DFT results

Within r2SCAN+rVV10, a surface O atom (bonded to 3 Zr, and to Ru of the adsorbate; 1.0 Å below the adsorbate-free surface's top heavy atom) beside intact adsorbed RuO4 on hydroxylated m-ZrO2(-111) at a bridging OH coverage of 4.5 nm⁻² (coverage 0.75 per nm²) (remark: a bond of the surface opens) is found to have a shortest bond length O-Zr of 2.23 Å, a longest bond length O-Zr of 2.36 Å and a bond length O-Ru (to the adsorbate) of 2.12 Å.